[RPBE//rev-vdW-DF2] adlayer of atomic P on Al/Cu-terminated θ-CuAl₂(101), 1.41 nm² surface supercell (remark: not checked against measurements; the surface itself rearranges; may be far too high, as forms that rebuild the surface were set aside): E_f per adsorbate at 10.7 nm⁻² (average, referenced to PH₃(g) and H₂(g)) = -0.26 eV, E_f per adsorbate at 12.8 nm⁻² (average, referenced to PH₃(g) and H₂(g)) = -0.17 eV
[rev-vdW-DF2] RuAl(110) (Al/Ru-terminated) with an acac adlayer, 1.77 nm² cell, acac: acetylacetonate (remark: not checked against measurements): average formation energy ΔE_form per adsorbed species at 0.6 adsorbates/nm², with gaseous CH₄, H₂O and H₂ as references = 3.36 eV, average formation energy ΔE_form per adsorbed species at 1.1 adsorbates/nm², with gaseous CH₄, H₂O and H₂ as references = 3.28 eV, average formation energy ΔE_form per adsorbed species at 1.7 adsorbates/nm², with gaseous CH₄, H₂O and H₂ as references = 3.40 eV, average formation energy ΔE_form per adsorbed species at 2.3 adsorbates/nm², with gaseous CH₄, H₂O and H₂ as references = 3.46 eV, average formation energy ΔE_form per adsorbed species at 2.8 adsorbates/nm², with gaseous CH₄, H₂O and H₂ as references = 3.57 eV, average formation energy ΔE_form per adsorbed species at 3.4 adsorbates/nm², with gaseous CH₄, H₂O and H₂ as references = 3.96 eV
[rev-vdW-DF2] adlayer of C₂H₅ on the Al-terminated (110) surface of D0₂₃-type ZrAl₃, 1.47 nm² surface supercell (remark: not checked against measurements; the surface itself rearranges; at best metastable in rev-vdW-DF2; may be far too high, as forms that rebuild the surface were set aside): E_f per adsorbate at 8.8 nm⁻² (average, referenced to CH₄(g) and H₂(g)) = 1.60 eV, E_f per adsorbate at 10.2 nm⁻² (average, referenced to CH₄(g) and H₂(g)) = 1.86 eV
[RPBE//rev-vdW-DF2] an adlayer of atomic B on Ir(100), 1.19 nm² cell (remark: the surface itself rearranges; may be far too high, as forms that rebuild the surface were set aside): E_f per adsorbate at 19.3 nm⁻² (average, referenced to BH₃(g) and H₂(g)) = -1.46 eV
[r²SCAN+rVV10//rev-vdW-DF2] an adlayer of CN on Al/Cu-terminated η2-CuAl(001) (axes b < c < a), 1.23 nm² cell (remark: not checked against measurements; the surface itself rearranges; at best metastable in rev-vdW-DF2; may be far too high, as forms that rebuild the surface were set aside): average formation energy ΔE_form per adsorbed species at 8.1 adsorbates/nm², with gaseous CH₄, NH₃ and H₂ as references = 2.75 eV, average formation energy ΔE_form per adsorbed species at 10.6 adsorbates/nm², with gaseous CH₄, NH₃ and H₂ as references = 3.11 eV